When nickel(IV) oxide (NiO₂) [Fd3̄m] is calculated with r²SCAN+U+rVV10, without spin-orbit coupling, averaged at 300 K, over all directions, the ⟨mh*⟩ is 6.19 m_e.
We ran HSEsol on BiYO₃ [R3c] and found that its net magnetization is 0.00 μ_B/atom.